Simulation summary

Al<sub>Li</sub> in ferroelectric lithium metaniobate (R3c) (in the growth that favours it most, with chemical potentials relative to the elements of -2.98 eV for Al and -1.97 eV for Li) was studied in r2SCAN with HSE06 band edges (remark: not checked against measurements), where its defect formation energy ΔH<sub>D</sub>,q (q = +2, E<sub>F</sub> = E<sub>V</sub>) equals -7.51 eV and its formation energy with the Fermi level at midgap equals -2.48 eV.
In<sub>As</sub> in monoclinic diarsenic triselenide (on the 4e site with 3 Se neighbours at a mean 2.42 Å, in the growth that favours it most, with chemical potentials relative to the elements of -1.33 eV for In and 0 eV for As) was studied in r2SCAN+rVV10 with HSE06 band edges (remark: a lower state may be missing; not checked against measurements), where its defect formation energy ΔH<sub>D</sub>,q (q = -1, E<sub>F</sub> = E<sub>V</sub>) equals 2.50 eV and its defect formation energy ΔH<sub>D</sub>,q (q = -2, E<sub>F</sub> = E<sub>V</sub>) equals 4.30 eV.
Within r2SCAN+rVV10 with HSE06 band edges, B<sub>i</sub> in cubic aluminium antimonide (in the growth that favours it most, with chemical potentials relative to the elements of 0 eV for B) (remark: a lower state may be missing; the defect may not keep this charge in a larger cell; not checked against measurements) is found to have a defect formation energy ΔH<sub>D</sub>,q (q = +3, E<sub>F</sub> = E<sub>V</sub>) of 4.16 eV.
C on O's site in B-Ta2O5 (C2/c) (on the 8f site with 2 Ta neighbours at a mean 1.92 Å, in the growth that favours it most, with chemical potentials relative to the elements of 0 eV for C and -3.78 eV for O) was studied in r2SCAN with HSE06 band edges (remark: not checked against measurements), where its defect formation energy ΔH<sub>D</sub>,q (q = +4, E<sub>F</sub> = E<sub>V</sub>) equals -8.24 eV, its defect formation energy ΔH<sub>D</sub>,q (q = +3, E<sub>F</sub> = E<sub>V</sub>) equals -5.02 eV, its defect formation energy ΔH<sub>D</sub>,q (q = +2, E<sub>F</sub> = E<sub>V</sub>) equals -2.34 eV, its defect formation energy ΔH<sub>D</sub>,q (q = +1, E<sub>F</sub> = E<sub>V</sub>) equals 0.90 eV, its defect formation energy ΔH<sub>D</sub>,q (q = -1, E<sub>F</sub> = E<sub>V</sub>) equals 7.48 eV and its defect formation energy ΔH<sub>D</sub>,q (q = -2, E<sub>F</sub> = E<sub>V</sub>) equals 10.63 eV.
Within r2SCAN with HSE06 band edges, Si<sub>i</sub> in ferroelectric lithium metatantalate (R3c) (in the growth that favours it most, with chemical potentials relative to the elements of -0.76 eV for Si) (remark: a lower state may be missing; the guest may have taken a host atom's site; not checked against measurements) is found to have a defect formation energy ΔH<sub>D</sub>,q (q = +4, E<sub>F</sub> = E<sub>V</sub>) of -13.83 eV and a formation energy with the Fermi level at midgap of -2.96 eV.
Within r2SCAN with HSE06 band edges, Y<sub>C</sub> in 4H-carborundum (on the 2a site with 4 Si neighbours at a mean 1.89 Å, in the growth that favours it most, with chemical potentials relative to the elements of -1.62 eV for Y and -0.4 eV for C) (remark: an unsure finite-size correction; not converged with the cell's size; not checked against measurements) is found to have a defect formation energy ΔH<sub>D</sub>,q (q = +5, E<sub>F</sub> = E<sub>V</sub>) of 5.44 eV.
Within r2SCAN with HSE06 band edges, Au on Ga's site in alpha-Ga2O3 (R-3c) (in the growth that favours it most, with chemical potentials relative to the elements of 0 eV for Au and -3.53 eV for Ga) (remark: not checked against measurements) is found to have a defect formation energy ΔH<sub>D</sub>,q (q = +2, E<sub>F</sub> = E<sub>V</sub>) of -1.00 eV, a defect formation energy ΔH<sub>D</sub>,q (q = +1, E<sub>F</sub> = E<sub>V</sub>) of 0.99 eV, a defect formation energy ΔH<sub>D</sub>,q (q = 0, E<sub>F</sub> = E<sub>V</sub>) of 3.46 eV, a defect formation energy ΔH<sub>D</sub>,q (q = -1, E<sub>F</sub> = E<sub>V</sub>) of 6.88 eV, a defect formation energy ΔH<sub>D</sub>,q (q = -2, E<sub>F</sub> = E<sub>V</sub>) of 10.56 eV and a formation energy with the Fermi level at midgap of 3.31 eV.
Ti<sub>Y</sub> in cubic yttrium sesquioxide (on the 8a site with 6 O neighbours at a mean 2.28 Å, in the growth that favours it most, with chemical potentials relative to the elements of -0.66 eV for Ti and -2.23 eV for Y) was studied in r2SCAN with HSE06 band edges (remark: not checked against measurements), where its defect formation energy ΔH<sub>D</sub>,q (q = +1, E<sub>F</sub> = E<sub>V</sub>) equals -3.11 eV, its defect formation energy ΔH<sub>D</sub>,q (q = 0, E<sub>F</sub> = E<sub>V</sub>) equals 0.87 eV, its defect formation energy ΔH<sub>D</sub>,q (q = -1, E<sub>F</sub> = E<sub>V</sub>) equals 6.13 eV and its formation energy with the Fermi level at midgap equals -0.29 eV.